Simulation summary

r²SCAN and r²SCAN+rVV10 gives Cu2MgSiTe3S (Cm) an εs of 10. r²SCAN+U and HSE06 gives CaLaCrSnO6 (Pc) an εs of 18. r²SCAN and r²SCAN+rVV10 predicts that As2Te2S (R-3m) has an εs of 217. r²SCAN and r²SCAN+rVV10 predicts that the rubidium silver vanadium sulfide Rb2AgVS4 (Fddd) has an εs of 7. r²SCAN predicts that CaZrGeO5 (P-1) has an εs of 16. r²SCAN and r²SCAN+rVV10 gives Ca2PI (R-3m) an εs of 11. r²SCAN+U and HSE06 predicts that CrP3O9 (P21/c) has an εs of 4. r²SCAN+U and PBEsol+U gives the calcium chromium oxide CaCrO3 (Pnma) an εs of 46.